DFT results

* bare Co(0001) slab, surface Co atom (bonded to 9 Co, and to B of the adsorbate; 0.1 Å above the adsorbate-free surface's top heavy atom; one of 2 alike) beside reacted B2H6 (split into B2H5 (on Co) and H (on Co)), surface concentration Γ = 1.19 nm⁻²: RPBE ΔSCF on r2SCAN+rVV10 geometries (remark: its lab check passed, but had no case like this; other products may be lower; about the mean of a spin-split line) core-level Co 2p3/2 binding-energy shift (relative to the substrate's own line) -0.18 eV
* bare CoSi2(111), ending in a Si-Co-Si trilayer, surface Co atom (bonded to 7 Si, and to S of the adsorbate; 0.3 Å below the adsorbate-free surface's top heavy atom) beside intact adsorbed MeSH, coverage 0.91 per nm²: r2SCAN ΔSCF on r2SCAN+rVV10 geometries (remark: its lab check passed, but had no case like this) core-level Co 2p3/2 binding-energy shift (relative to the substrate's own line) -0.14 eV, initial-state part of the Co 2p3/2 shift (relative to the substrate's own line) 0.06 eV, final-state (screening) part of the Co 2p3/2 shift (relative to the substrate's own line) -0.20 eV